V5SiC2 in I4/mcm, no. 140 by r²SCAN → bulk modulus B_0 255 GPa
NaBiSeS in C2/m by r2SCAN+rVV10 → bulk modulus B_0 34 GPa
Au2Ca in Imma, no. 74 by r²SCAN → bulk modulus B_0 76 GPa
Sn2Te5 in C2/m, no. 12 by r²SCAN → bulk modulus B_0 15 GPa
Sc3MgIn4 in I4/mmm by r²SCAN → bulk modulus B_0 67 GPa
Co8Mn3Si5 in Pm-3m, no. 221 by r²SCAN → bulk modulus B_0 238 GPa
VZrO4 in P2/c, no. 13 by r2SCAN+U → bulk modulus B_0 235 GPa
Ca2BiCrO6 in Cmc21 by r2SCAN+U → bulk modulus B_0 73 GPa
FeNi2O4 in Fd-3m, no. 227 by r2SCAN+U → bulk modulus B_0 194 GPa
IrV2B2 in Pnnm, no. 58 by PBEsol → bulk modulus B_0 300 GPa
ZnNi3Pr4 in Pmm2, no. 25 by r²SCAN → bulk modulus B_0 59 GPa
Nd4GeS3 in I4/mmm, no. 139 by r2SCAN+rVV10 → bulk modulus B_0 85 GPa
rutile rhodium dioxide by PBEsol → bulk modulus B_0 268 GPa
Rh7Ru3 in C2/m, no. 12 by r²SCAN → bulk modulus B_0 298 GPa
Sn6Co4Gd in I-42m, no. 121 by r²SCAN → bulk modulus B_0 111 GPa
Zr2Ti3Si4 in P21/c by r²SCAN → bulk modulus B_0 152 GPa
Mo2Ta5 in I4/mmm, no. 139 by r²SCAN → bulk modulus B_0 218 GPa
Co8Pd in I4/mmm by r²SCAN → bulk modulus B_0 199 GPa
TaCoCa2O6 in P2_1/m, no. 11 by r2SCAN+U → bulk modulus B_0 172 GPa
Zr5ScN4 in C2/m, no. 12 by r²SCAN → bulk modulus B_0 180 GPa
AgFeS2 in I-42d by r²SCAN → bulk modulus B_0 66 GPa
IrMg3La in P2_1/m, no. 11 by r2SCAN+rVV10 → bulk modulus B_0 54 GPa
Au2Ba3 in R-3, no. 148 by PBEsol → bulk modulus B_0 23 GPa
K4MgCl6 in R-3c by r²SCAN → bulk modulus B_0 20 GPa